Simulation summary

potassium iodate [P1, #1] was studied in r²SCAN, where its electronic part of the relative permittivity (ε_el) equals 3.19, its lowest zone-center optical phonon frequency equals 31 cm⁻¹, its highest Γ-point phonon frequency including LO–TO splitting equals 811 cm⁻¹ and its average frequency ω_avg of the polar lattice vibrations equals 107 cm⁻¹. Within HSE, TaOI2 [Pmmn, #59] is found to have a theoretical E_gap of 1.69 eV. ordered Rb0.5Li0.5CdBi [P-3m1, #164] (temperature: 300) was studied in a constant relaxation time in PBEsol with spin-orbit coupling, where its S (undoped, T = 300 K) equals -55 μV K⁻¹. Within r2SCAN+D4, averaged at 300 K, ordered W0.4Mo0.6Se0.4S1.6 [P3m1, #156] is found to have an average effective mass of holes of 0.84 m_e. Te7O12F4 [P1] was studied in r²SCAN, where its total (electronic + ionic) dielectric constant equals 17.0. half-Heusler MgAuSn [F-43m] was studied in GGA-PBEsol, where its line resistivity at 8 nm linewidth and 300 K (square cross-section, spin-orbit effects included) equals 21.0 micro-ohm cm. Pb2DyTaO6 [Pnma] was studied in r²SCAN, where its E_form equals -2.61 eV atom⁻¹. rock salt zirconium monoarsenide was studied in r2SCAN+rVV10, where its crystallographic density D_x equals 6.84 g/cm^3, its energy above the lowest-energy combination of other phases equals 66 meV atom⁻¹, its atomisation energy per atom equals 5.80 eV atom⁻¹ and its total DOS at the Fermi energy equals 0.50 per eV per atom. Within r²SCAN, CaRhGeSi [Cmcm, #63] is found to have a crystallographic density D_x of 5.31 g/cm^3, an atomisation energy per atom of 4.70 eV atom⁻¹ and a total DOS at the Fermi energy of 0.383 per eV per atom. Within phonons alone in r2SCAN, at 300 K, ordered Hf0.5Ti0.5Ru [P4/mmm, #123] is found to have a mean free path of conduction electrons at 300 K with the r2SCAN meta-GGA of 42.9 nm. V3Ni4P4 [Pm] was studied in r²SCAN (remark: the magnetic order is undecided), where its total magnetic moment per atom equals 0.28 μB per atom. Within a calculation of effective masses (r2SCAN on HSE06's structure, without spin-orbit coupling), zinc tin phosphide [Pmc21, #26] is found to have an average effective mass of holes of 0.62 m_e, an electron density-of-states effective mass of 0.22 m_e, an effective electron mass m_n* in the direction of lowest mass of 0.15 m_e, an electron effective mass in the heaviest direction of 0.24 m_e, a vertical energy gap from the conduction band edge to the next band up of 0.12 eV and a m*_DOS,h of 0.80 m_e.